Simulation summary

DFT (LDA) run on Al3InPAsSb2 (Amm2, #38) (remark: doubtful: it includes the strain energy of another functional's geometry) finished: formation energy per atom = -0.2 eV atom⁻¹